Calculated properties

With HSE06+D3, we obtain for silicon dioxide (space group Ibam) (P = 6 GPa) a computed band gap of 7.0 eV. As measured, SiO2 (phase not stated) at ambient pressure has a band gap of 9.0 eV (indirect).
With DFT-HSE06, we obtain for ScSbTe (space group P4/nmm) a computed band gap of 0.0 eV.
With HSEsol, we obtain for barium aluminum niobate (space group Fm-3m) a computed lowest direct bandgap of 4.624 eV.
With TASK, we obtain for Zr2TiS2Se4 (space group P3m1) (remark: doubtful) an effective mass of electrons of 0.46 m0.